Computed values

| compound | method | remark | energy of the segregated solute minus that at its most stable site in bulk Ir [eV] |
|---|---|---|---|
| Mn grain-boundary diffusion in fcc Ir along the Σ5 (310)[001] symmetric tilt boundary | PBEsol | the same calculation in r2SCAN missed its lab check | 0.09 |